First-principles data

Calculations on Kr (Fm-3m) with rVV10 yield a bulk elastic modulus of 6 GPa. When Kr (fcc, Fm-3m) is measured, the bulk modulus is 3.5 GPa.

Calculations on TiIn3C3 (P6_3/mmc, hexagonal) with GGA-PBEsol yield an atomic volume of 15.0 Å3/atom.

Calculations on LaIr2GaSi (I4mm, tetragonal) with r²SCAN yield a mean density of states in a window of roughly ±0.2 eV centred on EF of 0.410 states/eV per atom.

Calculations on W2Au (I4/mmm, tetragonal) with PET-OMat-S (machine-learned potential) yield an atomic volume of 16.5 Å3/atom.

With rVV10, we obtain for SnPbAs2 (R3m, rhombohedral) an atomic volume of 27.2 Å3/atom.

With MACE-MPA-0 (machine-learned potential), we obtain for In6GaP7 (R3) a formation energy per atom of -0.25 eV/atom.

With HSE, we obtain for Rb2K2ZnP2 (R-3m, rhombohedral) a calculated minimum direct band gap of 1.647 eV.

Calculations on BaCdS2O8 (R-3, rhombohedral) with HSE yield a calculated minimum direct band gap of 6.707 eV.

With PET-MAD-S 1.6 (machine-learned potential), we obtain for HgGe2SnS4 (Cmmm) (remark: without LO-TO splitting) a maximum zone-center phonon frequency (no LO-TO splitting) of 214 cm-1.

With GGA-PBEsol, we obtain for Cu2Au3Sn (Cmmm, orthorhombic) a bulk elastic modulus of 141 GPa.

Calculations on SnPt4S4Se6 (P3m1) with MGGAC yield a calculated minimum direct band gap of 1.097 eV.

Calculations on manganese aluminum (Pm-3m, cubic) (uniaxially strained by -1.5% along [111]) with DFT-LDA yield an atomic volume of 11.8 Å3/atom.

Calculations on LuZnPO (R-3m) with HSE yield a calculated minimum direct band gap of 1.873 eV.

With OFR2, we obtain for Rb2MoOCl5 (I4mm) (+1% biaxial strain in the (110) plane) a highest spin magnetic moment among all atomic sites of 0.831 μ_B.

With DFT-LDA, we obtain for H4FeO2Br2 (C2/m, monoclinic) (up-up-down-down spin configuration) a mean density of states in a window of roughly ±0.4 eV centred on EF of 0.346 states/eV per atom, a highest spin magnetic moment among all atomic sites of 3.482 μ_B and an energy referenced to the calculation started from parallel spins of -3.064 meV per Fe atom.

With MACE-MPA-0 (machine-learned potential), we obtain for Ag2SrO2 (P-3m1, trigonal) (at the lattice parameters of Na2SrO2) a Hill-averaged shear modulus GH of 33.39 GPa, a modulus of elasticity (Hill average) of 90.47 GPa, an elastic constant C11 of 143.8 GPa, an elastic constant C12 of 75.07 GPa, an elastic constant C13 of 92.82 GPa and an elastic constant C33 of 125.1 GPa.